First-principles data

GGA-PBE predicts that InAlN2 (P3m1, no. 156) has an atomic volume of 13.2 Å^3/atom.
PET-OMat-S (machine-learned potential) predicts that Ta2VN3 (P-6, no. 174) (biaxially strained by -2.25% in the (0001) plane) has a strain energy per atom of 20.89 meV atom⁻¹ and an average in-plane stress (tensile positive) of -14.26 GPa.
GGA-PBE predicts that In2AsSb (P-4m2, no. 115) has a formation energy per atom of 0.04 eV atom⁻¹.
GGA-PBEsol predicts that a free-standing 2D crystal of CrOCl has a max. atomic spin moment ms of 2.376 μB.
As measured, LiNbO3 (R3c) has a bulk modulus of 115.4 GPa (single crystal, 298 K, constant E, Reuss value from measured single-crystal elastic constants). PET-OMAD-S (machine-learned potential) gives LiNbO3 (P4/mbm, no. 127) a compression modulus of 146 GPa.
GGA-PBE gives AgCu11Al4 (P-4m2, no. 115) (external pressure of 6 GPa) an atomic volume of 12.5 Å^3/atom.
CHGNet 0.3.0 (machine-learned potential) gives SnGeO4 (Cmmm) (-1.5% biaxial strain in the (010) plane) an atomic volume of 10.9 Å^3/atom.
GGA-PBEsol predicts that a free-standing 2D crystal of Bi3SbSeSTe4 (remark: doubtful) has an ionisation energy of 5.27 eV.
GGA-PBE predicts that Pb2ZrTiO6 (P4mm, no. 99) has an atomic volume of 14.3 Å^3/atom.
GW (G0W0 from PBE) predicts that Mg2ZnO3 (Immm, no. 71) has a calculated band gap Eg of 4.96 eV.
GGA-PBEsol predicts that GaAl2PAs2 (P3m1, no. 156) has an atomic volume of 22.0 Å^3/atom.
PBE+D3 gives zinc-blende AlAs (biaxially strained by -2% in the (001) plane) a wavenumber of the lowest-lying optical phonon at the Brillouin zone centre (negative if imaginary) of 364.4 cm-1.